Calculated properties

HfTiNbN3 (I4mm) / WC (remark: doubtful: it includes the strain energy of another functional's geometry) / formation energy per atom -1.64 eV atom⁻¹
CdZn₅STe₃Se₂ (No. 8) / AM05 / formation energy per atom -0.50 eV atom⁻¹
GeSi₃C₃Sn (No. 38) / BEEF-vdW / formation energy per atom 0.26 eV atom⁻¹
Ta5Al (Cmmm) / WC (remark: doubtful: it includes the strain energy of another functional's geometry) / formation energy per atom -0.06 eV atom⁻¹
ZrHfRu (No. 107) / hybrid DFT (HSE06) (remark: doubtful: it includes the strain energy of another functional's geometry) / formation energy per atom -0.55 eV atom⁻¹
BeCu2GeTe4 (I-42m) / vdW-DF2 / formation energy per atom -0.16 eV atom⁻¹
Ca2Mg3Zn (R-3m) / PET-OMAD-S (machine-learned potential) / formation energy per atom -0.13 eV atom⁻¹
Sc₂Pd₂Zn (No. 71) / hybrid DFT (HSE06) (remark: doubtful: it includes the strain energy of another functional's geometry) / formation energy per atom -0.87 eV atom⁻¹
InGa3N3As (P3m1) / DFT (r2SCAN) / formation energy per atom -0.21 eV atom⁻¹
AgHg₂BS₄ (No. 31) / hybrid DFT (HSE06) / formation energy per atom -0.29 eV atom⁻¹
WRu₂Ga (No. 225) / hybrid DFT (HSE06) (remark: doubtful: it includes the strain energy of another functional's geometry) / formation energy per atom -0.23 eV atom⁻¹
In₂Ge₂O₇ (No. 14) / hybrid DFT (HSE06) / formation energy per atom -1.68 eV atom⁻¹
Al₂CO (No. 166) / BEEF-vdW / formation energy per atom -1.32 eV atom⁻¹
FeCo₄Ge₃ (No. 123) / PET-OMat-S (machine-learned potential) / formation energy per atom -0.06 eV atom⁻¹
CaPtP (No. 194) / hybrid DFT (HSE06) (remark: doubtful: it includes the strain energy of another functional's geometry) / formation energy per atom -1.22 eV atom⁻¹
In₄AlAsSb₄ (No. 160) / DFT (PBEsol) / formation energy per atom -0.09 eV atom⁻¹
Mg₂Cd₂S₃Se (No. 8) / DFT (r2SCAN) / formation energy per atom -1.21 eV atom⁻¹
Pt₄Pd₄MgCd (No. 12) / LAK (remark: doubtful: it includes the strain energy of another functional's geometry) / formation energy per atom -0.27 eV atom⁻¹
LaWO₄ (No. 65) / DFT (r2SCAN) / formation energy per atom -2.69 eV atom⁻¹
OsPdBi (No. 216) / optB88-vdW / formation energy per atom 1.07 eV atom⁻¹
ZnCdAlGa₃O₈ (No. 2) / r2SCAN+D3(BJ) / formation energy per atom -2.07 eV atom⁻¹
AuAg₄In₃ (No. 187) / MS-B86bl (remark: doubtful: it includes the strain energy of another functional's geometry) / formation energy per atom 0.04 eV atom⁻¹
Zn4SeS3F4 (P1) / r2SCAN+D3(BJ) / formation energy per atom -1.47 eV atom⁻¹
Li₂AgBiF₆ (No. 146) / optB88-vdW (remark: doubtful: it includes the strain energy of another functional's geometry) / formation energy per atom -2.51 eV atom⁻¹
Sc₂SnSe (No. 166) / MACE-MPA-0 (machine-learned potential) / formation energy per atom -1.09 eV atom⁻¹
MgHgS2 (Pmn21) / SevenNet-l3i5 (machine-learned potential) / formation energy per atom -0.71 eV atom⁻¹
Ca₄Cu₄As₂BiSb (No. 44) / DFT (r2SCAN) / formation energy per atom -0.78 eV atom⁻¹
wolframite-type MgMoO₄ / DFT (LDA) (remark: doubtful: it includes the strain energy of another functional's geometry) / formation energy per atom -2.69 eV atom⁻¹; vs experiment: MgMoO4 (C2/m): formation enthalpy = -1400.8 kJ/mol (298 K)
TaZr₂Se₆ (No. 164) / rVV10 / formation energy per atom -1.09 eV atom⁻¹
In₄N₂AsSb (No. 25) / PET-OMAD-S (machine-learned potential) / formation energy per atom 0.16 eV atom⁻¹
Zr₂AuGa (No. 47) / AM05 / formation energy per atom -0.56 eV atom⁻¹
La₂CoSn (No. 160) / hybrid DFT (HSE06) / formation energy per atom -0.17 eV atom⁻¹